DFT results

methyl-functionalized amorphous SiO$_{2}$ (model of SiOCH) with 2.8 Si-CH$_{3}$/nm² and 1.4 OH/nm², reaction O-[C6H15Si]* + Ru(EtCp)2 → O-Ru(EtCp)* + [C6H15Si]EtCp (Ru(EtCp)2 = bis(ethylcyclopentadienyl)ruthenium) at a full inhibitor layer of (tert-butyl)(dimethylamino)dimethylsilane (bound by SiMe2(tBu)(NMe2) + H* → SiC6H15* + C2H7N; 0.7 per nm²), 1.45 nm² surface unit cell, gas-phase pressure of 10 Pa
functional: transition-state theory on optB88-vdW//r²SCAN+rVV10
remark: not checked against measurements; a structure isn't fully relaxed; from a constrained structure, not a true saddle; one patch of a glass that a learned potential made; the final products' energy is unknown; the slab may have a lower form; with estimated vibrations
base-10 logarithm of the per-site net rate in s⁻¹ at 150 °C, assuming no competing reactions: -29.9
base-10 logarithm of the per-site net rate in s⁻¹ at 250 °C, assuming no competing reactions: -24.4
base-10 logarithm of the per-site net rate in s⁻¹ at 350 °C, assuming no competing reactions: -20.7